Within rev-vdW-DF2, a tetragonal MoSi2(112) slab with one atom of its terminating Si plane replaced by Al (remark: this method missed its lab check on pure metals) is found to have a substitution energy of Al for Si relative to bulk Al and bulk Si of -0.31 eV and an energy of segregation from the corresponding site 4.4 Å deep to this site (negative if favorable) of -0.48 eV.

Within RPBE on rescaled rev-vdW-DF2 geometries, Ru in place of one Cu atom 1.2 Å below the Cu(110) surface (remark: the same calculation in rev-vdW-DF2 missed its lab check on pure metals) is found to have a substitution energy of Ru for Cu relative to bulk Ru and bulk Cu of 1.04 eV and an energy of segregation from the corresponding site 3.7 Å deep to this site (negative if favorable) of 0.14 eV.